First-principles data

Compound & Space group & Case & Functional & Remark & Result & experiment \\
\hline
Al5P3Sb2 & Imm2 & (100) surface, 4.1 Å film & HSE06 & - & theoretical bandgap energy 2.6 eV & - \\
rock-salt KCl & Fm-3m & O substituting for Cl, 12.5% O & HSE06 & doubtful: the run may have ended in a false, metastable or unconverged electronic or spin state & theoretical largest gap near EF 2.540 eV; theoretical highest occupied to lowest unoccupied eigenvalue gap 2.454 eV & undoped KCl (NaCl structure, Fm-3m): band gap 8.5 eV (approximate value) \\
Pb7S5Se2 & C2/m & bismuth at the lead position (Bi(Pb)) (site 1 of 4), substituted fraction x = 1/21 & PBEsol & - & substitutional energy 0.8 eV & - \\
Sr3TaN3 & Cmcm & - & LAK & doubtful & hole effective mass (harmonic mean over directions) 1.249 m0 & - \\
Ga2MnWO8 & Cmmm & mercury at the gallium position (Hg(Ga)), substituted fraction x = 1/8 & r²SCAN-L & doubtful & theoretical largest gap near EF 0.335 eV; theoretical highest occupied to lowest unoccupied eigenvalue gap 0.335 eV & - \\
Pb3GeSi14C2 & Pm & - & PET-MAD-S 1.6 (machine-learned potential) & - & ΔHf 0.4 eV atom⁻¹ & - \\
AsS & C2/m & - & rVV10 & - & a-axis length 12.90 angstrom; b 3.462 angstrom; lattice constant c 4.372 angstrom & - \\
RbCaSb & P4/nmm & (100) face, 8.0 Å slab & LDA & - & VBM depth below vacuum 3.1 eV & - \\
ScTi5Co6 & Immm & (001) surface, 6.3 Å film & PBEsol+DMFT & - & highest long-lived on-site d-electron moment in the paramagnetic (PM) phase 0.285 μB; maximum short-time (τ = 0) d-shell moment 1.667 μB; mass enhancement m*/m 1.378 & - \\
Ta3Ge2 & P4/mbm & - & PET-MAD-S 1.6 (machine-learned potential) & without LO-TO splitting & highest-frequency Γ mode without LO–TO splitting 275 cm^-1 & - \\
Ag4Au5Cu & P2/m & - & HISS & - & theoretical bandgap energy 0.0 eV & - \\
NbRuGe & P-6m2 & (11-20) surface, 8.5 Å film & PBEsol & - & WF 4.5 eV & - \\